{"formula": "niobium at the Σ5 (210)[001] symmetric tilt grain boundary in fcc copper", "case": "replacing the most tightly squeezed copper atom, one solute atom for every 0.86 nm²", "xc": "DFT-r2SCAN", "remark": "this method missed its lab check", "segregation energy relative to a substitutional site in bulk Cu (negative = favorable segregation) [eV]": -0.06}